First-principles data

PZO (PbZrO3) (Pbam), substitutional Al on the Pb site, Wyckoff letter h, multiplicity 4, 8-fold coordinated by O, mean bond length 2.73 Å; r²SCAN (remark: this charge state isn't settled); distance between Al and its nearest neighbor O in the 0 charge state: 1.80 Å; aluminum displacement from the lattice site in the 0 charge state: 0.72 Å
ferroelectric lithium niobate, substitutional Al on the Li site; DD-RSH-CAM; distance between Al and its nearest neighbor O in the +2 charge state: 1.91 Å; aluminum displacement from the lattice site in the +2 charge state: 0.19 Å; distance between Al and its nearest neighbor O in the +1 charge state: 1.91 Å; aluminum displacement from the lattice site in the +1 charge state: 0.22 Å
ordered Hf0.5Zr0.5O2 (P-1), substitutional Al on the Hf site, ordered alloy; HSE06; distance between Al and its nearest neighbor O in the +1 charge state: 1.81 Å; aluminum displacement from the lattice site in the +1 charge state: 0.46 Å; distance between Al and its nearest neighbor O in the -1 charge state: 1.86 Å; aluminum displacement from the lattice site in the -1 charge state: 0.24 Å
B-tantala (C2/c), substitutional Al on the Ta site; DD-RSH-CAM; distance between Al and its nearest neighbor O in the 0 charge state: 1.78 Å; aluminum displacement from the lattice site in the 0 charge state: 0.19 Å; distance between Al and its nearest neighbor O in the -1 charge state: 1.87 Å; aluminum displacement from the lattice site in the -1 charge state: 0.19 Å; distance between Al and its nearest neighbor O in the -2 charge state: 1.82 Å; aluminum displacement from the lattice site in the -2 charge state: 0.11 Å